{"formula": "InAl4BP6", "sg": "P3m1", "xc": "GFN1-xTB (tight binding)", "C44 [GPa]": 30.26, "polycrystalline Poisson's ratio ν (Hill average)": 0.322, "Vickers hardness (empirical model) [GPa]": 4.717, "polycrystalline P-wave velocity [km/s]": 6.517, "polycrystalline transverse sound velocity [km/s]": 3.342, "Debye temperature from elastic constants [K]": 405.6}
{"formula": "Zn2Rb2H4ClF", "sg": "I4/mmm", "xc": "rVV10", "C44 [GPa]": 22.31, "polycrystalline Poisson's ratio ν (Hill average)": 0.312, "polycrystalline P-wave velocity [km/s]": 4.223, "polycrystalline transverse sound velocity [km/s]": 2.207, "Debye temperature from elastic constants [K]": 292.8}
{"formula": "AlGaInAs3", "sg": "P6_3mc", "xc": "PET-OMat-S (machine-learned potential)", "C44 [GPa]": 27.56, "polycrystalline Poisson's ratio ν (Hill average)": 0.263, "Vickers hardness (empirical model) [GPa]": 4.856, "polycrystalline P-wave velocity [km/s]": 4.605, "polycrystalline transverse sound velocity [km/s]": 2.611, "Debye temperature from elastic constants [K]": 293.3}
{"formula": "InIr2Ti", "sg": "P4/mmm", "xc": "PET-OMat-S (machine-learned potential)", "C44 [GPa]": 82.22, "polycrystalline Poisson's ratio ν (Hill average)": 0.324, "polycrystalline P-wave velocity [km/s]": 4.620, "polycrystalline transverse sound velocity [km/s]": 2.357, "Debye temperature from elastic constants [K]": 311.1}
{"formula": "RhTiLiSi", "sg": "F-43m", "xc": "LDA", "C44 [GPa]": 136.7, "polycrystalline Poisson's ratio ν (Hill average)": 0.271, "polycrystalline P-wave velocity [km/s]": 7.048, "polycrystalline transverse sound velocity [km/s]": 3.948, "Debye temperature from elastic constants [K]": 563.0}
{"formula": "Ga2MgSiN4", "sg": "I-42m", "xc": "PET-OMAD-S (machine-learned potential)", "C44 [GPa]": 142.2, "polycrystalline Poisson's ratio ν (Hill average)": 0.280, "polycrystalline P-wave velocity [km/s]": 8.030, "polycrystalline transverse sound velocity [km/s]": 4.437, "Debye temperature from elastic constants [K]": 661.8}
{"formula": "NiTiZr2", "sg": "P4/mmm", "xc": "PET-OMat-S (machine-learned potential)", "C44 [GPa]": 53.33, "polycrystalline Poisson's ratio ν (Hill average)": 0.352, "polycrystalline P-wave velocity [km/s]": 4.934, "polycrystalline transverse sound velocity [km/s]": 2.357, "Debye temperature from elastic constants [K]": 300.2}
{"formula": "CdAu2I4", "sg": "P-42m", "xc": "PET-OMat-S (machine-learned potential)", "C44 [GPa]": 7.68, "polycrystalline Poisson's ratio ν (Hill average)": 0.335, "polycrystalline P-wave velocity [km/s]": 1.889, "polycrystalline transverse sound velocity [km/s]": 0.940, "Debye temperature from elastic constants [K]": 92.68}
{"formula": "Co3Ta8C", "sg": "P422", "xc": "MACE-MPA-0 (machine-learned potential)", "C44 [GPa]": 68.91, "polycrystalline Poisson's ratio ν (Hill average)": 0.368, "polycrystalline P-wave velocity [km/s]": 4.698, "polycrystalline transverse sound velocity [km/s]": 2.148, "Debye temperature from elastic constants [K]": 292.4}
{"formula": "Co2TaP2", "sg": "P-3m1", "xc": "PET-OMat-S (machine-learned potential)", "C44 [GPa]": 104.5, "polycrystalline Poisson's ratio ν (Hill average)": 0.307, "polycrystalline P-wave velocity [km/s]": 5.891, "polycrystalline transverse sound velocity [km/s]": 3.111, "Debye temperature from elastic constants [K]": 437.5}
{"formula": "Cd2Mg3STe4", "sg": "R3m", "xc": "PET-MAD-S 1.6+D3(BJ) (machine-learned potential)", "C44 [GPa]": 11.12, "polycrystalline Poisson's ratio ν (Hill average)": 0.351, "polycrystalline P-wave velocity [km/s]": 3.619, "polycrystalline transverse sound velocity [km/s]": 1.732, "Debye temperature from elastic constants [K]": 183.5}
{"formula": "Zn3Ni2Ru", "sg": "P4/mmm", "xc": "MACE-MPA-0 (machine-learned potential)", "C44 [GPa]": 102.4, "polycrystalline Poisson's ratio ν (Hill average)": 0.362}
{"formula": "ZnHg3S3Se", "sg": "R3m", "xc": "PET-OMAD-S (machine-learned potential)", "C44 [GPa]": 14.50, "polycrystalline Poisson's ratio ν (Hill average)": 0.371, "polycrystalline P-wave velocity [km/s]": 3.348, "polycrystalline transverse sound velocity [km/s]": 1.518, "Debye temperature from elastic constants [K]": 175.4}
{"formula": "Mg4HgSSe4", "sg": "R3m", "xc": "PET-OMAD-S (machine-learned potential)", "C44 [GPa]": 10.41, "polycrystalline Poisson's ratio ν (Hill average)": 0.381, "polycrystalline P-wave velocity [km/s]": 3.955, "polycrystalline transverse sound velocity [km/s]": 1.735, "Debye temperature from elastic constants [K]": 197.1}
{"formula": "Zr3CuPtNiAl3", "sg": "P-6", "xc": "PBEsol", "C44 [GPa]": 98.16, "polycrystalline Poisson's ratio ν (Hill average)": 0.302, "polycrystalline P-wave velocity [km/s]": 5.622, "polycrystalline transverse sound velocity [km/s]": 2.996, "Debye temperature from elastic constants [K]": 392.2}
{"formula": "GaZnRh2", "sg": "P4/mmm", "xc": "PET-MAD-S 1.6 (machine-learned potential)", "C44 [GPa]": 91.45, "polycrystalline Poisson's ratio ν (Hill average)": 0.291, "polycrystalline P-wave velocity [km/s]": 5.314, "polycrystalline transverse sound velocity [km/s]": 2.885, "Debye temperature from elastic constants [K]": 403.7}